Formula, Symmetry, Case, Theory, Result
tetragonal TlLa2BiO7, No. 91, -, HSE06, theoretical minimum direct energy gap 1.38 eV; theoretical E_g^SOC 1.40 eV
(10-12) hexagonal La3Nd2Ge3 surface, No. 193, -, r2SCAN, workfunction 3.04 eV
monoclinic CaMg2Mn2(CN2)5, No. 12, pair: Mg Mn, "PET-OMATPES, in a cluster expansion on structures that the potential relaxed and DFT didn't", proportion of antisites at 1000 K predicted by a cluster expansion of machine learning interatomic potential energies 49.8 %; cluster-expansion ordering energy based on a machine-learned interatomic potential 0.0 meV/atom
(0001) O1-NiO2 surface, -, -, RPBE, RPBE adsorption energy of H -0.51 eV